First-principles data

With DD-PBE0 on HSE06 geometries, we obtain for a missing Hf atom in ferroelectric orthorhombic HfO2 (charge -1, spin 1/2, about C1 symmetry, nucleus: Hf with 7 O at 2.02 to 2.40 Å, 2.4 Å from the atom with the most spin) (remark: the state is in doubt; the electron may be partly the host's own; the isotropic part lacks core polarization) an isotropic ¹⁷⁷Hf hyperfine coupling a of -3.75 MHz and an axial ¹⁷⁷Hf hyperfine coupling b (A∥ = a + 2b) of 1.24 MHz.